Calculated properties

MnCo5Ni2 (I4/mmm); MACE-MPA-0 (machine-learned potential); mean atomic volume: 11.1 Å^3/atom
TiSi2C3 (P3m1, trigonal); DFT-r2SCAN (remark: doubtful); directional harmonic mean hole mass ⟨1/mh*⟩⁻¹: 0.712 mₑ
ZrHfBa2N4 (I-4, tetragonal); M06-HF; calculated lowest direct bandgap: 7.977 eV
PdHfGe (F-43m, cubic); DFT-PBEsol; static relative permittivity: 21.9
Sr2Cs2PAs (P4mm, tetragonal); DFT (LDA); mean atomic volume: 36.9 Å^3/atom
L12 Ir3V; DFT-PBEsol; density of states within about 0.2 eV of the Fermi energy: 0.552 states/eV per atom; average vF: 4.756 10⁵ m/s
B5P3Sb2 (R3m); DFT-r2SCAN (remark: doubtful: the gap is so narrow that the bands may be inverted); me*: 0.35 mₑ
CuNb3 (Cmmm, orthorhombic); DFT-PBEsol (remark: without LO-TO splitting); top zone-centre optical mode: 232 cm-1